First-principles data

antipolar orthorhombic (Pbca) Hf0.5Zr0.5O2 doped with 3.12 cat.% Zn, charge-compensated by oxygen vacancies on 1.56% of the O sites, on a (001) polar-phase template at -2% epitaxial strain, in its own energetically favored orientation, one Zr16Hf15ZnO63 quasirandom configuration
functional: LDA
remark: not checked against measurements
calculated E_g (counting any defect levels): 3.66 eV

Si/Sn-codoped ZrO2 in the antipolar Pbca phase, 3.12 cation% Si and 3.12 cation% Sn, σ = 0, single SQS configuration, Zr30SiSnO64
functional: GGA-PBEsol
remark: not checked against measurements
calculated E_g (counting any defect levels): 3.43 eV

bilayer MoSi2N4 in the parallel AbBcBbA BcCaCcB configuration, compressed along the stacking direction at 2 GPa, stacking written bottom first, anions in caps
functional: HSE06 on r2SCAN+rVV10 geometries
remark: not checked against measurements
calculated E_g: 2.16 eV

perovskite-type PbTiO3, (111)-oriented film under 0% biaxial strain, space group Cm
functional: r2SCAN+rVV10
remark: not checked against measurements
calculated E_g: 2.02 eV

wurtzite AlN alloyed with Mg and Ti at 8.33% and 8.33% of the cation sites, respectively, (0001)-oriented film at +1% biaxial strain, single Al40Mg4Ti4N48 special quasirandom structure
functional: r²SCAN
remark: the same calculation in HSE06 missed its lab check
calculated E_g (counting any defect levels): 2.22 eV

wurtzite ZnO with Ce on 2.08% of the cation sites and compensating vacancies on 2.08% of the cation sites, stress-free, one quasi-random Zn46CeO48 cell
functional: GGA-PBEsol
remark: the same calculation in HSE06 missed its lab check
calculated E_g (counting any defect levels): 0.78 eV

antipolar orthorhombic (Pbca) Hf0.5Zr0.5O2 with Be on 3.12% of the cation sites and compensating vacancies on 1.56% of the O sites, clamped to the polar phase's (001) plane at +2% biaxial strain, in its own lowest orientation, one quasi-random Zr16Hf15BeO63 cell
functional: HSE06 on r2SCAN+rVV10 geometries
remark: not checked against measurements
calculated E_g (counting any defect levels): 5.49 eV

HfO2 in the tetragonal P42/nmc structure with Pr replacing 6.25% of the cations, charge-balanced by vacancies on 1.56% of the O sites, σ = 0, single SQS configuration, Hf30Pr2O63
functional: HSE06 on r2SCAN+rVV10 geometries
remark: not checked against measurements; the tetragonal cell is distorted, and is tetragonal only on average; 4f levels left out
calculated E_g (counting any defect levels): 5.94 eV

RP-structured Ba4Ti3O10, (001)-oriented film under +2% biaxial strain, space group Fmm2 (No. 42)
functional: HSE06 on r2SCAN+rVV10 geometries
remark: not checked against measurements
calculated E_g: 4.02 eV

Ca-doped wurtzite ZnO with Ca on 25% of cation sites, (0001)-oriented film at +3% biaxial strain, single Zn36Ca12O48 special quasirandom structure
functional: LDA
remark: the same calculation in HSE06 missed its lab check
calculated E_g (counting any defect levels): 1.50 eV

Be-doped wurtzite ZnO with Be on 25% of cation sites, (0001) film biaxially strained by -2%, one Zn36Be12O48 SQS, P reversal in 48 f.u., lowest path found, path unconstrained
functional: HSE06 on r2SCAN+rVV10 geometries
calculated E_g (at the transition state): 3.41 eV

Ba/Nb-codoped Hf0.5Zr0.5O2 in the antipolar Pbca phase, 6.25 cation% Ba and 12.5 cation% Nb, σ = 0, single SQS configuration, Hf13Zr13Nb4Ba2O64
functional: HSE06 on r2SCAN+rVV10 geometries
remark: not checked against measurements
calculated E_g (counting any defect levels): 3.86 eV

polar orthorhombic (Pca21) Hf0.5Zr0.5O2 with Ca on 6.25% of the cation sites and compensating vacancies on 3.12% of the O sites, (111) film at +2% biaxial strain, one quasi-random Hf15Zr15Ca2O62 cell, uniform polarization reversal with the polar and spacer layers swapping roles
functional: HSE06 on r2SCAN+rVV10 geometries
calculated E_g (at the transition state): 5.37 eV

wurtzite AlN alloyed with Mg and Hf at 8.33% and 8.33% of the cation sites, respectively, (0001) film biaxially strained by +1%, one Al40Mg4Hf4N48 SQS, P reversal in 48 f.u., lowest path found, path unconstrained
functional: HSE06 on r2SCAN+rVV10 geometries
calculated E_g (at the transition state): 3.73 eV

Ti-doped tetragonal Hf0.75Zr0.25O2 (P42/nmc) with 6.25% of the cation sites substituted, σ = 0, single SQS configuration, Hf23Zr7Ti2O64
functional: HSE06 on r2SCAN+rVV10 geometries
remark: not checked against measurements
calculated E_g (counting any defect levels): 5.20 eV

wurtzite GaN alloyed with Mg and Ge at 25% and 25% of the cation sites, respectively, zero stress, single Ga24Mg12Ge12N48 SQS, homogeneous polarization switching via the nonpolar h-BN-like phase
functional: HSE06 on r2SCAN+rVV10 geometries
calculated E_g (at the transition state): 1.95 eV

antipolar orthorhombic (Pbca) Hf0.75Zr0.25O2 doped with 12.5 cat.% La, charge-compensated by oxygen vacancies on 3.12% of the O sites, σ = 0, single SQS configuration, Hf21Zr7La4O62
functional: LDA
remark: not checked against measurements
calculated E_g (counting any defect levels): 3.83 eV

Y,P-codoped polar orthorhombic HfO2 (Pca2₁) with 6.25% Y and 6.25% P on the cation sites, stress-free, single Hf28Y2P2O64 special quasirandom structure, lowest-barrier path found without constraints for polarization reversal in 32 formula units
functional: HSE06 on r2SCAN+rVV10 geometries
calculated E_g (at the transition state): 5.50 eV

polar orthorhombic (Pca21) HfO2 with Ho on 12.5% of the cation sites and compensating vacancies on 3.12% of the O sites, stress-free, one quasi-random Hf28Ho4O62 cell, lowest unconstrained path found for polarization reversal in 32 formula units
functional: HSE06 on r2SCAN+rVV10 geometries
remark: 4f levels left out
calculated E_g (at the transition state): 5.63 eV

polar orthorhombic (Pca21) Hf0.25Zr0.75O2 with Sr on 6.25% of the cation sites and compensating vacancies on 3.12% of the O sites, stress-free, single Zr23Hf7Sr2O62 special quasirandom structure, lowest-barrier path found without constraints for polarization reversal in 32 formula units
functional: HSE06 on r2SCAN+rVV10 geometries
calculated E_g (at the transition state): 5.21 eV

wurtzite GaN alloyed with Zn and Hf at 16.7% and 16.7% of the cation sites, respectively, (0001) film biaxially strained by +2%, one Ga32Zn8Hf8N48 SQS, P reversal in 48 f.u., lowest path found, path unconstrained
functional: HSE06 on r2SCAN+rVV10 geometries
calculated E_g (at the transition state): 2.46 eV

one-monolayer-thick NbOI2 nanosheet adopting the NbOI2 structure type, +4% uniaxial strain along the halogen-bridged axis, other axis clamped, relaxed from a polar start
functional: GGA-PBEsol
remark: not checked against measurements; it has no polar well
calculated E_g: 0.53 eV

wurtzite GaN alloyed with Zn and Zr at 16.7% and 16.7% of the cation sites, respectively, (0001) film biaxially strained by +2%, one Ga32Zn8Zr8N48 SQS, P reversal in 48 f.u., lowest path found, path unconstrained
functional: HSE06 on r2SCAN+rVV10 geometries
calculated E_g (at the transition state): 2.44 eV

polar orthorhombic Hf0.5Zr0.5O2 (space group 29) with a cation-site Sn fraction of 6.25%, (111) film biaxially strained by -2%, one Hf15Zr15Sn2O64 SQS, P reversal in 32 f.u., lowest path found, path unconstrained
functional: HSE06 on r2SCAN+rVV10 geometries
calculated E_g (at the transition state): 5.56 eV

polar orthorhombic (Pca21) ZrO2 with Y on 12.5% of the cation sites and compensating vacancies on 3.12% of the O sites, clamped to the polar phase's (111) plane at 0% biaxial strain, in its own lowest orientation, one quasi-random Zr28Y4O62 cell
functional: GGA-PBEsol
remark: not checked against measurements
calculated E_g (counting any defect levels): 3.45 eV

Zr-doped layered hexagonal AlN with charge-compensating cation vacancies (Zr on 6.25%, vacancies on 2.08% of cation sites), layers held flat, in-plane lattice fixed to that of wurtzite (0001) at -2% biaxial strain, one Al44Zr3N48 special quasirandom structure
functional: r²SCAN
remark: the same calculation in HSE06 missed its lab check
calculated E_g (counting any defect levels): 2.87 eV

wurtzite GaN alloyed with Be and Zr at 4.17% and 4.17% of the cation sites, respectively, σ = 0, single SQS configuration, Ga44Be2Zr2N48
functional: HSE
remark: this method missed its lab check
calculated E_g (counting any defect levels): 3.29 eV

Y-doped ferroelectric HfO2 (Pca21, 12.5% cation substitution, 3.12% of O sites vacant for charge compensation) with dopants filling adjacent (001) cation planes one after another, mechanically free Hf28Y4O62 cell, single-domain switching by way of Pbcm, oxygen traversing the cation layers
functional: HSE06 on r2SCAN+rVV10 geometries
remark: a more distorted form of the stress-free polar phase is lower; includes an atom's hop to another site
calculated E_g (at the transition state): 4.97 eV

scandium and chlorine co-doped monoclinic ZrO2 (P21/c) with cation-site and anion-site dopant fractions of 6.25% and 3.12% respectively, σ = 0, single SQS configuration, Zr30Sc2O62Cl2
functional: HSE06 on r2SCAN+rVV10 geometries
remark: not checked against measurements
calculated E_g (counting any defect levels): 5.23 eV

antipolar orthorhombic (Pbca) HfO2 with Ca on 6.25% of the cation sites and compensating vacancies on 3.12% of the O sites, clamped to the polar phase's (111) plane at -2% biaxial strain, in its own lowest orientation, one quasi-random Hf30Ca2O62 cell
functional: LDA
remark: not checked against measurements
calculated E_g (counting any defect levels): 3.94 eV

Hf0.5Zr0.5O2:Sr (6.25 cat%) in the monoclinic P21/c phase with compensating V_O on 3.12% of sites, on a (001) polar-phase template at +2% epitaxial strain, in its own energetically favored orientation, one Hf15Zr15Sr2O62 quasirandom configuration
functional: LDA
remark: not checked against measurements
calculated E_g (counting any defect levels): 3.66 eV

wurtzite GaN alloyed with Ca and Si at 16.7% and 16.7% of the cation sites, respectively, (0001) film biaxially strained by +2%, one Ga32Ca8Si8N48 SQS, P reversal in 48 f.u., lowest path found, path unconstrained
functional: HSE06 on r2SCAN+rVV10 geometries
calculated E_g (at the transition state): 2.49 eV